Crystal; Symmetry; System; Method; Solute local moment [μB]; Change in total magnetic moment due to the defect [μB]
hcp Co; P63/mmc; Re on Co's site; RPBE; -0.4; -4.4